According to r²SCAN+U, Tutton salt Cs2Mn(SeO4)2·6H2O has a site moments (Mn) of 4.29 μB.
At the r²SCAN+rVV10 level, tetragonal ordered Rb0.5K0.5EuAs (space group P4mm) shows a site moments (Eu) of 6.85 μB.
According to r²SCAN, CoNi2ZnN (space group P4/mmm) has a site moments (Co) of 1.37 μB, a site moments (Ni) of 0.15 μB and a site moments (N) of 0.11 μB.
According to r²SCAN, tetragonal Ni2PtCu (space group I-4m2) has a site moments (Pt) of 0.28 μB.
According to r²SCAN+U+rVV10, triclinic KCu2FeCl6 (space group P-1) has a site moments (Fe) of 3.57 μB.
According to r²SCAN, tetragonal Ca2RhIr3Sb4 (space group P-4m2) has a site moments (Rh) of 0.27 μB.
According to r²SCAN, monoclinic Na2LaPuS4 (space group P2/m) has a site moments (Pu) of 4.74 μB.
According to r²SCAN, orthorhombic MgRhPd14 (space group Amm2) has a site moments (Rh) of 1.13 μB.
According to r²SCAN, Ti4NiGe3 (space group I4/mcm) has a site moments (Ti) of 0.58 μB and a site moments (Ni) of 0.37 μB.
According to r²SCAN+U, trigonal AgNiPuO6 (space group P-31c) has a site moments (Ag) of 0.57 μB, a site moments (Ni) of -1.45 μB, a site moments (Pu) of 1.29 μB and a site moments (O) of 0.06 μB.
At the r²SCAN level, rhombohedral Pu(BH4)2 (space group R-3m) shows a site moments (Pu) of 5.02 μB.
According to r²SCAN+U, tetragonal CuFeTeO6 (space group P42nm) has a site moments (Cu) of -0.99 μB and a site moments (Fe) of 3.94 μB.
According to r²SCAN+U+rVV10, monoclinic CrNpCl6 (space group C2/m) has a site moments (Cr) of 2.88 μB and a site moments (Np) of 3.55 μB.
At the r²SCAN level, rhombohedral ScNi8Au3 (space group R3m) shows a site moments (Sc) of -0.09 μB.
At the r²SCAN level, cubic ZrNi4In (space group F-43m) shows a site moments (Ni) of 0.08 μB.
According to r²SCAN+U, monoclinic Na3Ni2PtO6 (space group C2/m) has a site moments (Ni) of 1.59 μB and a site moments (Pt) of -0.19 μB.